Within r²SCAN, Pb₅Si₃ (P4̄3m) is found to have an enthalpy of formation of 0.39 eV atom⁻¹.
Within r²SCAN, ScNaSe₂ (R3m) is found to have an enthalpy of formation of -1.75 eV atom⁻¹.
Mn₅S₂Te₃ (R3m) was studied in PET-OMat-S (machine-learned potential) (remark: not the ground state), where its elastic modulus C44 equals 8.21 GPa, its Poisson's ratio ν_H in the Hill approximation equals 0.343, its longitudinal wave velocity of the polycrystalline aggregate equals 3.079 km/s, its transverse acoustic velocity v_T in polycrystalline form equals 1.507 km/s and its Debye temperature derived from elastic moduli equals 167.1 K.
In₃Ga₂B₂Bi₇ (R3m) was studied in N12 (remark: doubtful: it includes the strain energy of another functional's geometry), where its enthalpy of formation equals 0.44 eV atom⁻¹.
Within HISS, MoWO₆ (Pma2) is found to have a cell volume per atom of 13.7 Å³/atom.
Within HSE06, Ti₃GaC (Cmcm) is found to have an enthalpy of formation of -0.79 eV atom⁻¹.
Within PBEsol, WMoS3Te (P3m1) (remark: doubtful: it includes the strain energy of another functional's geometry) is found to have an enthalpy of formation of -0.69 eV atom⁻¹.
RbK₂LaCl₆ (R3) (+4.5% uniaxial strain along [0001]) was studied in r²SCAN, where its total (electronic + ionic) dielectric constant equals 5.1.
Within PBEsol, InAl₂P₂Sb (Cm) is found to have a bulk modulus K of 65 GPa.
Within HSEsol, TmLa2O4I (P4/mmm) (remark: doubtful) is found to have a theoretical bandgap of 3.69 eV.
Ti₆Ru₂Zn₃Cd (I4mm) was studied in r²SCAN, where its longitudinal wave velocity of the polycrystalline aggregate equals 5.764 km/s, its transverse acoustic velocity v_T in polycrystalline form equals 3.098 km/s and its Debye temperature derived from elastic moduli equals 413.0 K.
CaNiGe (P4/nmm) was studied in r²SCAN, where its D(E) averaged from about 0.2 eV below to about 0.2 eV above E_F equals 0.690 states/eV per atom, its direction-averaged ω_p equals 4.227 eV, its intraband plasma frequency ω_p (E ∥ ab) equals 4.790 eV, its c-axis unscreened plasma energy equals 2.777 eV, its mean ρ_0 × λ over crystal directions equals 12.04 10⁻¹⁶ Ω m² and its product of resistivity and electron mean free path in the ab plane equals 9.332 10⁻¹⁶ Ω m².